| Formula | Case | Functional | Remark | Result |
|---|---|---|---|---|
| Sr-substituted polar orthorhombic Hf0.5Zr0.5O2 with Sr on 6.25% of cation sites and 3.12% of the O sites vacant to compensate it | (111) thin film under 0% epitaxial strain, equal biaxial, one Hf15Zr15Sr2O62 SQS supercell, single-domain, Cartesian 1 along the longest lattice vector of the polar cell, 3 along +P with fluorite as the zero of polarization | GGA-PBEsol | not checked against measurements | d33,eff of a clamped film along the film normal -3.42 pm/V |
| a-InGaZnO4 (cooling rate 3 K/ps) | O atom (bonded to 1 In and 2 Ga; 2.92 Å from the defect) at an O vacancy holding two H (charge +2; as one H on metal and a hydroxyl; the missing O was bonded to 1 In, 1 Ga and 1 Zn; nearest metals In at 2.0 Å, Ga at 2.0 Å, Zn at 2.5 Å, Zn at 2.9 Å and Ga at 2.9 Å) | HSE06 on r²SCAN geometries | such values missed their lab check; a learned potential made the glass | oxygen-17 quadrupolar coupling C_Q 5.21 MHz |